DFT results

Mg2O4Pb in Imma by r2SCAN -> total magnetic moment per atom 0.0 μB/atom
BaO6PbTe in P-6c2 by HSE06 -> calculated VBM–CBM gap 3.3 eV
B2CrO6Sr2 in C2/m by r²SCAN+rVV10 -> formation enthalpy -2.9 eV per atom
F4NiRb in P2_1/c by r²SCAN+U -> volume 14 Å³/atom
Rb2Ac2SeS3 in R3m by r²SCAN+rVV10 -> volumetric mass density 4.99 g/cm^3, formation energy with respect to competing phases 3 meV atom⁻¹, cohesive energy (E_coh) 4.82 eV per atom
cobalt monohydride (CoH) in P6_3/mmc by PBE -> volumetric mass density 7.81 g/cm^3, formation energy with respect to competing phases 50 meV atom⁻¹, cohesive energy (E_coh) 3.60 eV per atom, DOS at the Fermi level 0.82 per eV per atom
BaF4Li2 in I-42d by HSE06 -> calculated VBM–CBM gap 8.8 eV
FeGa2Hf3Sc3 in P-62m by PBE -> volumetric mass density 8.01 g/cm^3, cohesive energy (E_coh) 5.00 eV per atom, DOS at the Fermi level 1.14 per eV per atom